a-InGaO (In:Ga = 3:1), Ga atom (bonded to 4 O; 3.14 Å from the defect) at interstitial H (charge -1; as H on metal; nearest metals In at 1.8 Å, In at 1.9 Å, Ga at 3.1 Å, In at 3.2 Å and In at 3.4 Å) by HSE06 on r2SCAN geometries (remark: such values missed their lab check; a learned potential made the glass; usually not the lowest form at this charge; includes a lasting rearrangement of the glass) -> ⁷¹Ga quadrupole coupling constant (C_Q) -11.5 MHz
freestanding ZrO<sub>2</sub> membrane with (001) faces and 8 cation layers, derived from the centrosymmetric Pbcn polymorph, indexed on a 5.0 × 5.6 × 5.2 Å cell, bare by one-shot HSE06 on r2SCAN+rVV10 orbitals and geometries (remark: not checked against measurements) -> E<sub>rel</sub> of the parent crystal (reference: bulk monoclinic P21/c) 108.6 meV per cation
gaseous TiF3(OH)⁻, doublet, anion of: trifluoro(hydroxo)titanium by ωB97X-D3(BJ) -> Ti–F interatomic distance (central atom to ligand) 1.877 Å, titanium–oxygen distance 1.910 Å, smallest angle between two Ti–F bonds at the same Ti atom 106 degrees, largest fluorine–titanium–fluorine bond angle 119 degrees, narrowest F–Ti–O angle 104 degrees, widest angle at titanium between Ti–F and Ti–O bonds 119 degrees
copper germanium sulphide (space group #44), r2SCAN structure, axes a < c < b by r2SCAN (remark: its Fermi surface is small, so slight doping could change this greatly; it has a gap, or nearly one, in some functional, so may be no metal) -> Sharvin conductance per unit area through the (111) plane 0.0145 ×10¹⁵ S/m²
O vacancy near the amorphous Al<sub>2</sub>O<sub>3</sub>/amorphous InGa<sub>3</sub>Zn<sub>2</sub>O<sub>8</sub> interface, 1.2 Å into the amorphous Al2O3 from interface 1, at a site bonded to 2 Al + 1 Ga, Fermi level at the VBM of amorphous InGa3Zn2O8, against O2 molecules by HISS (remark: one site in one model; a nearby site is lower; a lower state of another sort isn't counted; includes a wider rearrangement of the stack; not converged with the cell's size; a lower structure may be missing; not checked against measurements) -> defect formation energy in charge state +2 -1.88 eV
single gas-phase pair of neutral Cl and Cu atoms, lowest electronic state found by scalar-relativistic r2SCAN -> splitting between the two lowest-energy electron configurations found (R = 0.25 Å) 0.24 eV, splitting between the two lowest-energy electron configurations found (R = 0.45 Å) 0.27 eV, splitting between the two lowest-energy electron configurations found (R = 0.5 Å) 0.82 eV
β-gallium sesquioxide (space group #12), Sn<sub>Ga</sub>–N<sub>O</sub> pair, charge 0, on the O site with 4 Ga at 1.87 to 2.07 Å and the Ga site with 6 O at 1.94 to 2.07 Å, atom: N with 3 Ga at 1.87 to 2.00 Å and 1 Sn at 2.06 Å, part of the defect by r2SCAN ΔSCF (remark: such values missed their lab check) -> ΔE<sub>B</sub>(N 1s) relative to N_O (q = -1) 0.75 eV, initial-state contribution to the N 1s core-level shift relative to substitutional N on the O site in charge state -1 0.79 eV, core-hole screening contribution to the N 1s binding-energy shift with respect to substitutional N_O with charge -1 -0.04 eV
Al monovacancy on the mixed Al–Li termination of L1_2-ordered Al<sub>3</sub>Li(110), top atoms shifted to the lowest form found in the cut's own cell by PBEsol + transition-state theory with r2SCAN vibrations (remark: the same calculation in r2SCAN missed its lab check on pure metals' adatoms; this form of the face wouldn't be stable in equilibrium) -> log10[D<sub>d</sub> (cm²/s)] along [001] at T = 300 °C -9.0
wurtzite beryllium monoxide (space group #186), V<sub>O</sub>–C<sub>O</sub> pair, in the lowest form on its migration path by r2SCAN (remark: a rival form or path lies close; not checked against measurements) -> lowest principal value of the force dipole tensor at defect charge q = 0 (positive when it dilates the crystal) 8.5 eV, middle principal value of the elastic dipole tensor P<sub>ij</sub> at q = 0 (positive = expands the crystal) 15.4 eV, largest principal value of the elastic dipole tensor in charge state 0 (positive for lattice expansion) 16.6 eV
p-OSG (SiCOH) with 2 CH3 per 3 Si (cell composition Si<sub>27</sub>C<sub>18</sub>O<sub>45</sub>H<sub>54</sub>), reaction Si-CH3 + HCl → Si-Cl + CH4 of one molecule with one Si-CH3 bond, at one 1.83 Å bond picked as typical, with the attacked Si bonded to 3 O and 1 C, and the leaving C to 3 H and 1 Si at angles of 110°, 111° and 111° to the bond by transition-state theory on r2SCAN+rVV10 (remark: not checked against measurements; the glass is a bond-switching model; no tunnelling or back reaction) -> decadic logarithm of the kinetic prefactor in s⁻¹ with the zero-point vibrational term at 900 °C 11.8
surface reaction chain-C6(ads) → CCCCC(ads) + C(ads) on the Si-terminated (111) surface of CoSi<sub>2</sub>, chain-C6: a chain of bare carbon atoms by harmonic transition-state theory on optB88-vdW//rev-vdW-DF2 (remark: the same calculation in rev-vdW-DF2 missed its lab check on barriers; the surface itself rearranges; a lower minimum than the products' lies just after the saddle) -> log10 of the backward rate constant in site⁻¹ s⁻¹ at 300 °C and unit coverages 9.8
reaction HI* → H* + I* on Al/Ni-terminated NiAl(110) precovered with 4.3 I per nm², 0.94 nm² cell by RPBE//rev-vdW-DF2 (remark: any barrier to entering the layer is left out) -> transition-state energy referenced to the vapour-phase reactant 0.42 eV
gallium monophosphide, point defect Ge<sub>Ga</sub> by r2SCAN -> number of unpaired electrons in the +1 charge state 0.0, number of unpaired electrons in the 0 charge state 1
otherwise H-covered Si(001)-2×1, reaction Cl* + H* → HCl(g) (recombinative desorption; both atoms leave one Ge atom) with both atoms from the first of two neighbouring top atoms that aren't dimerised (GeH-Cl and GeH-H), 2.36 nm² cell by rev-vdW-DF2//r2SCAN+rVV10 (remark: not checked against measurements) -> reaction energy with products at infinite separation 1.23 eV, reaction energy, final state = products on the surface before desorption 1.01 eV, desorption energy of the gas-phase product 0.21 eV
molybdenum (space group #229), freestanding 1.78 nm thick membrane with (110) surface orientation, made, 8 atomic layers, with 7.1 F atoms/nm² adsorbed in an ordered layer on the top face, 300 K, current along [1-1-1] by r2SCAN (remark: not checked against measurements) -> conductance per unit width in the ballistic limit 24.0 G₀/nm, ballistic conductance per unit cross-sectional area 1.04 ×10¹⁵ S/m², ballistic conductance per area normalized to the bulk value 0.865, bulk-normalized conductivity (CRTA, same τ as bulk) 0.629, ballistic conductance relative to the clean film along the same crystal direction 0.802
the reaction Ta(NH3)F2* → Ta(NH2)F2* + H* on N-terminated ε-TaN(10-11) by harmonic transition-state theory on RPBE//rev-vdW-DF2 -> log₁₀ of the forward rate constant k<sub>f</sub> (s⁻¹) at 200 °C 5.5, log₁₀ of the forward rate constant k<sub>f</sub> (s⁻¹) at 300 °C 6.7, log₁₀ of the forward rate constant k<sub>f</sub> (s⁻¹) at 400 °C 7.6, log10 of the backward rate constant in site⁻¹ s⁻¹ at 300 °C and unit coverages -4.6
SiOCH(CH<sub>3</sub>)<sub>2</sub>/C54-TiSi<sub>2</sub>(111) (Si-terminated) by rev-vdW-DF2 (remark: this method missed its lab check) -> ΔE<sub>form</sub> (ref. CH<sub>4</sub>(g), H<sub>2</sub>O(g), SiH<sub>4</sub>(g), H<sub>2</sub>(g)) 1.04 eV
gas-phase reaction HfCp2Cl2 + cyclo[NHSiH2NHSiH2] → Hf(NHSiH2NHSiH2Cl)Cp2Cl, second reactant: a molecular model of a silazane ring of two Si; surface modeled: silicon nitride by ωB97M-V//ωB97X-D3(BJ) (remark: not checked against measurements; a structure keeps a stray imaginary mode) -> singlet TS enthalpy relative to isolated reactants (T = 298 K) 10.2 kJ mol⁻¹
t-phase Hf<sub>0.5</sub>Zr<sub>0.5</sub>O<sub>2</sub> (P42/nmc) with 12.5% Al (cation-site basis) and 3.12% compensating O vacancies (O-site basis), stress-free, one quasi-random Hf14Zr14Al4O62 cell by HSE06 (remark: the same calculation in r2SCAN+rVV10 missed its lab check; the tetragonal cell is distorted, and is tetragonal only on average) -> one third of the trace of the static dielectric tensor at fixed strain 25.4, smallest principal value of ε<sub>r</sub>^S (static) 20.6, middle eigenvalue of the static dielectric tensor at fixed strain 26.2, maximum principal static dielectric constant, strain-clamped 29.3
t-phase Hf<sub>0.5</sub>Zr<sub>0.5</sub>O<sub>2</sub> (P42/nmc) with 6.25% Mg (cation-site basis) and 3.12% compensating O vacancies (O-site basis), clamped to the polar phase's (001) plane at 0% biaxial strain, in its own lowest orientation, one quasi-random Hf15Zr15Mg2O62 cell by r2SCAN+rVV10 (remark: the tetragonal cell is distorted, and is tetragonal only on average) -> effective coordination number of oxygen 3.4, average bond length l<sub>av</sub> of O 2.137 Å
a-GaZnO (Ga:Zn = 1:5), O atom (bonded to 4 Zn at 1.91 to 2.03 Å), defect-free, quenched sample 2 by r2SCAN with semicore states (remark: such values missed their lab check; a learned potential made the glass) -> NQCC C_Q for ¹⁷O 2.07 MHz
transition state for diffusion of N into the Al-terminated θ-CuAl2(001) surface, the most weakly bound atom of an adsorbed layer of 5.5 N atoms/nm² (4 per cell), with the others left on the surface, between its most stable site on the surface and that up to 2.15 Å deep by rev-vdW-DF2 (remark: the saddle leads to a state with a displaced host atom) -> magnitude of the largest host-atom displacement from all N in the simulation cell 1.74 Å, elastic energy stored in the cell's host lattice by all its nitrogen atoms 2.23 eV
Bi_S in free-standing monolayer 1T-HfS<sub>2</sub> by HSE06 (remark: not checked against measurements) -> charge-neutral formation energy, solid Bi and α-S references 3.68 eV
CH<sub>3</sub>-terminated amorphous SiO<sub>2</sub> (4.1 Si-CH<sub>3</sub> nm⁻²), Hf atom (in Cl3Hf; bonded to 3 Cl, and to O of the surface) of reacted HfCl4 (split into Cl3Hf (on O) and Cl (on Si)), coverage 0.69 per nm² by r2SCAN+rVV10 (remark: one small patch, and a learned potential made the glass; other products may be lower) -> minimum bond distance r<sub>min</sub>(Hf–Cl) 2.31 Å, maximum bond distance r<sub>max</sub>(Hf–Cl) 2.33 Å, adsorbate–substrate bond distance d(Hf–O) 1.89 Å, perpendicular height above the outermost heavy atom of the adsorbate-free substrate 1.4 Å